Relaxed structures from a DFT study of the aqueous oxidation of the Si-Si bond of Si(SiH3)2F-SiH3 (a cluster model of silicon) by H2O2 with HCl; 3 further explicit waters, its parts already together, one-step oxidation

They can include metastable forms and fragments. Learned potentials proposed many of the starting structures.

The reactants' complex (1 Cl, 1 F, 18 H, 5 O and 4 Si atoms, singlet), relaxed in B3LYP-D4 in a continuum of water:
29
pbc="F F F"
F 2.176 -2.32 -3.029
Si 1.171 -1.329 -2.126
Si 1.65 0.837 -2.909
Si 1.834 -1.723 0.099
Si -0.992 -2.111 -2.619
O 1.221 1.67 2.546
O 1.243 2.189 1.209
Cl -0.709 0.508 -0.55
O -1.309 1.211 3.171
O -2.382 2.572 1.283
O -1.733 -1.025 2.017
H 2.139 1.723 -1.823
H 0.47 1.464 -3.556
H 2.73 0.744 -3.935
H 2.335 -0.491 0.76
H 0.726 -2.285 0.913
H 2.945 -2.718 0.101
H -1.815 -1.082 -3.303
H -0.878 -3.281 -3.539
H -1.702 -2.57 -1.398
H 1.809 0.891 2.508
H 0.609 1.605 0.712
H -0.329 1.376 3.014
H -1.796 1.817 2.494
H -1.483 0.255 2.819
H -2.03 2.042 0.536
H -3.347 2.491 1.223
H -1.116 -1.736 2.255
H -1.438 -0.723 1.126

The products' complex (1 Cl, 1 F, 18 H, 5 O and 4 Si atoms, singlet), relaxed in B3LYP-D4 in a continuum of water:
29
pbc="F F F"
F 1.263 2.955 -1.636
Si 1.18 1.634 -0.643
Si 2.882 0.223 -1.449
Si 1.378 2.551 1.519
Si -1.911 1.352 -0.534
O -0.183 -2.628 -0.326
O -0.332 1.027 -0.957
Cl 1.456 -0.822 1.416
O -2.346 -2.573 0.984
O -1.45 -0.624 2.622
O -0.568 -1.334 -2.504
H 4.02 0.221 -0.498
H 2.419 -1.163 -1.695
H 3.374 0.778 -2.743
H 0.331 2.073 2.451
H 1.258 4.035 1.418
H 2.723 2.246 2.067
H -2.606 0.062 -0.348
H -1.928 2.15 0.713
H -2.548 2.116 -1.631
H 0.421 -2.037 0.23
H 0.097 -1.491 -3.193
H -1.103 -2.636 0.169
H -2.119 -1.859 1.641
H -3.067 -2.207 0.448
H -0.315 -2.153 -1.23
H -0.509 -0.618 2.327
H -1.415 -0.854 3.563
H -0.402 -0.425 -2.179
